First-principles data

According to r2SCAN on r2SCAN+rVV10 geometries, an F atom (in F5Mo; bonded to Mo) of the adsorbed product of the step MoF6 → MoF5* + F* on clean Al(111) surface (adsorbate coverage of 0.91 per nm²) (remark: the product may have lower forms; a charge-transfer final state, so the main line may lie higher) has a F Bader charge (core-hole state, incl. hole charge) of 0.01 e and a number of electrons gained by the adsorbate on core-hole formation from Bader analysis, which overestimates the charge transfer of 1.02.